First-principles data

gas-phase reaction GeH3Br → GeH2 + HBr
functional: r²SCAN-D4//ωB97M-V
remark: not checked against measurements; the saddle lies below the separated products
one-step enthalpic barrier at 298 K: 194.9 kJ mol⁻¹

the gas-phase dissociative ionization e⁻ + AsH2(NH2) → AsH(NH2) + H⁺ + 2 e⁻
functional: ωB97M-V//ωB97X-D3(BJ)
remark: not checked against measurements
thermodynamic threshold (T = 0 K): 16.31 eV

Si–H oxidation in SiH(SiH3)2–H (Si model cluster) by HO2⁻(aq), 1 further explicit water, etchant at 1 mol/L, multistep oxidation
functional: r²SCAN-D4/SMD//B3LYP-D4
remark: this method missed its lab check; the change with temperature is unreliable; with so few waters the separated reactants lie too high, so the etchant seems too reactive
log₁₀(k_TST/s⁻¹) per bond (80 °C, [etchant] = 1 M): 8.1

wet-etch step in which NH3 in water breaks the Si-O bond of the SiO2 cluster model SiF3-OSiH3, 3 additional explicit water molecules, 1 M etchant, associative mechanism
functional: ωB97M-V/SMD//B3LYP-D4
remark: this method missed its lab check
TS4 Gibbs energy ΔG referenced to the separate reactants at 25 °C (Si–O bond rupture): 21.3 kJ mol⁻¹
ΔG of the product complex vs. separated reactants (25 °C): 0.5 kJ mol⁻¹

Co(0001) (clean surface), inhibitor layer of butylphosphonic acid (bound by BuPO3H2 → PC4H10O3* + ½ H2), in-plane cell area 1.47 nm²
functional: r²SCAN+rVV10
remark: this method missed its lab check on layers' densities and losses
saturated surface coverage, with filling stopped when sites run out or the energy gain per further molecule is more than 1.4 eV below that of the first: 5.4 molecules per nm²

freestanding (001)-oriented HfO2 thin film 6 cation layers thick, cut from the ferroelectric orthorhombic Pca2_1 phase, polar direction [001], H2O taken up on top and bottom (2 each per 26 Å² cell), faces identified by the polarization of the freshly cut slab
functional: PBEsol on r²SCAN+rVV10 geometries
remark: not checked against measurements
bulk energy difference ΔE, parent phase minus monoclinic (P21/c) phase: 60.0 meV per cation

Pca2₁ HfO2 with 6.25% Ta on cation sites and 3.12% N on anion sites, cell and ions relaxed to zero stress, single Hf30Ta2O62N2 SQS cell
functional: r²SCAN+rVV10
volume/cation: 33.01 Å3
average anion off-centering along the polar direction, relative to the fluorite sites: 0.283 angstrom

neutral Ni atom interacting with a neutral Bi atom in vacuum, lowest state identified, spin-unrestricted SCF
functional: scalar-relativistic PBE0
remark: unlike r2SCAN's
net number of unpaired electrons at 0.35 Å: 5
net number of unpaired electrons at 2 Å: 3